First-principles data

When the (10-12) surface of SrAg2S2 (P-3m1) (ending in S over Ag, from the bulk band edges) is calculated with r2SCAN, the VBM depth below vacuum is 4.97 eV. When Cl on O's site in ZnSe2O5 (Pbcn) (site 4c at 0 0.43 0.25) is calculated with HSE06 (remark: further charges may be stable), the transition level (+1/−1) above E$_v$ is 2.55 eV and the transition level (+1/−1) below E$_c$ is 1.85 eV.